Calculated properties

We ran r2SCAN+rVV10 on an N atom (in C9H24N3Zr; bonded to 2 C and Zr, and to Zr of the surface) of the adsorbed product of the step O-H* + Zr(NEtMe)4 → O-Zr(NEtMe)3* + HNEtMe on OH-terminated m-ZrO2(001) (7.5 bridging OH nm⁻²) (adsorption density 0.93 nm⁻²) (remark: the product may have lower forms) and found that its bond length N-C is 1.47 Å, its bond length N-Zr is 2.20 Å, its bond length N-Zr (to the surface) is 2.57 Å and its height above the adsorbate-free surface's top heavy atom is 1.4 Å.